r2SCAN meta-GGA predicts that rhombohedral Li4GaAl3O8 (R-3m, no. 166) has an electric field gradient Vzz at Ga of 2.09 ×10²¹ V/m², a quadrupole asymmetry parameter for gallium of 0.00, a magnitude of e²qQ/h at the Ga site of 8.63 MHz, a highest Ga NQR frequency of 4.31 MHz, an electric field gradient Vzz at Al of 0.60 ×10²¹ V/m² and a quadrupole asymmetry parameter for aluminum of 0.27.

r2SCAN meta-GGA predicts that tetragonal YCuOSe (P4/nmm, no. 129) has an electric field gradient Vzz at O of 0.94 ×10²¹ V/m², a quadrupole asymmetry parameter for oxygen of 0.00, a magnitude of e²qQ/h at the O site of 0.583 MHz, a highest O NQR frequency of 0.175 MHz, an electric field gradient Vzz at Se of 2.40 ×10²¹ V/m² and a quadrupole asymmetry parameter for selenium of 0.00.

r²SCAN+rVV10 predicts that orthorhombic Rb2HgTiS4 (Fddd, no. 70) has an electric field gradient Vzz at Rb of 3.84 ×10²¹ V/m², a quadrupole asymmetry parameter for rubidium of 0.70, a magnitude of e²qQ/h at the Rb site of 12.4 MHz, a highest Rb NQR frequency of 6.68 MHz, an electric field gradient Vzz at Ti of 1.39 ×10²¹ V/m² and a quadrupole asymmetry parameter for titanium of 0.47.

r2SCAN meta-GGA gives Zn4GaAl (F-43m) an electric field gradient Vzz at Zn of -2.92 ×10²¹ V/m², a quadrupole asymmetry parameter for zinc of 0.00, a magnitude of e²qQ/h at the Zn site of 8.62 MHz, a highest Zn NQR frequency of 2.58 MHz, an electric field gradient Vzz at Ga of 0.00 ×10²¹ V/m² and an electric field gradient Vzz at Al of 0.00 ×10²¹ V/m².